DFT results

We ran PBEsol on rhombohedral ScTaC2 (R3m, #160) and found that its calculated band gap is 0.0 eV.
We ran MACE-MPA-0 (machine-learned potential) on cubic CdPd2Cu (Fm-3m, #225) and found that its single-crystal elastic constant C11 is 119.8 GPa, its single-crystal elastic constant C12 is 121.0 GPa and its single-crystal elastic constant C44 is 66.77 GPa.
We ran PET-OMat-S (machine-learned potential) on tetragonal YCuPb5 (P4/mmm, #123) and found that its Hill shear modulus is 5.37 GPa, its modulus of elasticity (Hill average) is 15.52 GPa, its single-crystal elastic constant C11 is 49.81 GPa, its single-crystal elastic constant C12 is 49.07 GPa, its single-crystal elastic constant C13 is 37.39 GPa and its single-crystal elastic constant C33 is 71.11 GPa.
We ran r2SCAN on monoclinic Sc6BiAs2Se3 (C2/m, #12) (remark: without LO-TO splitting) and found that its highest Γ-point phonon frequency is 289 cm-1.
When cubic BN is calculated with PBEsol, the calculated band gap is 4.3 eV. As measured, it has a band gap of 6.1 eV (cubic).
When orthorhombic Ga2STe2 (Imm2, #44) is calculated with PBEsol, the E_f is -0.4 eV atom⁻¹.
We ran HSE06 on MoPd6Zn (P4/mmm) and found that its E_f is -0.3 eV atom⁻¹.
We ran PBEsol on hexagonal LaNi3Cu2 (P6/mmm, #191) and found that its bulk resistivity at room temperature is 17 μΩ cm.